Simulation summary

Au6Al (R-3), at 15 GPa
functional: PBEsol
DOS near E$_F$ (about ±0.2 eV): 0.292 states/eV per atom

monoclinic Sn$_3$Se$_4$ (C2/m, #12), pressurized to 4.5 GPa
functional: PBEsol
DOS near E$_F$ (about ±0.2 eV): 0.339 states/eV per atom

tetragonal Mn$_2$Ir$_4$GaAl (P4/mmm, #123)
functional: PBEsol
DOS near E$_F$ (about ±0.2 eV): 0.614 states/eV per atom
spin polarization P close to the Fermi level: 95.69 %
highest spin magnetic moment among all atomic sites: 3.405 μB
magnetocrystalline anisotropy energy (MAE, easy axis positive): 0.040 meV per atom
E$_{MCA}$/V (easy axis positive): 0.471 MJ/m³
orbital moment m$_{orb}$ of the most strongly magnetic element: 0.098 μB

rhombohedral Mg$_2$NiGaO$_6$ (R3, #146), lattice fixed to that of Mg$_2$PtGaO$_6$
functional: optB86b-vdW
remark: doubtful: the average over energy may be far from the value at the Fermi level itself, and can even change the other way
DOS near E$_F$ (about ±0.2 eV): 0.609 states/eV per atom
spin polarization P close to the Fermi level: -79.98 %

tetragonal Rh$_4$CuAl$_5$ (P4/mmm, #123), +2.4% biaxial strain in (001), no Poisson relaxation
functional: r²SCAN
remark: doubtful
DOS near E$_F$ (about ±0.2 eV): 0.289 states/eV per atom

RuRhPtAl (F-43m), on the lattice of RuCoPtAl
functional: SOGGA
DOS near E$_F$ (about ±0.2 eV): 1.314 states/eV per atom
average electron speed at the Fermi level: 2.346 10⁵ m/s

tetragonal Ca$_5$PdAg$_4$ (P4/mmm, #123)
functional: OFR2
DOS near E$_F$ (about ±0.2 eV): 0.587 states/eV per atom

infinite-layer CaCuO$_2$
functional: BLYP
DOS near E$_F$ (about ±0.2 eV): 0.191 states/eV per atom
average electron speed at the Fermi level: 6.383 10⁵ m/s

cubic WAlF$_6$ (Fm$\bar{3}$m, #225)
functional: AM05
DOS near E$_F$ (about ±0.2 eV): 1.767 states/eV per atom

tetragonal Pd$_4$Si (P4/nmm, #129), under +1.2% shear between [100] and [001]
functional: r²SCAN
DOS near E$_F$ (about ±0.2 eV): 0.366 states/eV per atom
ΔE vs. the undeformed cell: 0.355 meV per atom
tangential stress: 0.618 GPa

tetragonal MgPd$_5$AlGa (I4mm, #107)
functional: PBEsol
DOS near E$_F$ (about ±0.2 eV): 0.345 states/eV per atom

Ni6ZnSn (P-6m2)
functional: optB88-vdW
DOS near E$_F$ (about ±0.2 eV): 1.110 states/eV per atom
spin polarization P close to the Fermi level: -37.34 %
highest spin magnetic moment among all atomic sites: 0.174 μB

trigonal CoAuSn$_2$ (P$\bar{3}$m1, #164)
functional: PBEsol
DOS near E$_F$ (about ±0.2 eV): 0.554 states/eV per atom
average electron speed at the Fermi level: 6.311 10⁵ m/s

monoclinic Ru$_3$Cu$_7$ (Cm, #8)
functional: PBEsol
DOS near E$_F$ (about ±0.2 eV): 0.821 states/eV per atom

orthorhombic Zr$_2$VRh$_3$ (Immm, #71)
functional: r²SCAN
DOS near E$_F$ (about ±0.2 eV): 0.829 states/eV per atom

tetragonal MoNi$_2$Ag (P4/mmm, #123)
functional: WC
DOS near E$_F$ (about ±0.2 eV): 0.706 states/eV per atom
average electron speed at the Fermi level: 4.255 10⁵ m/s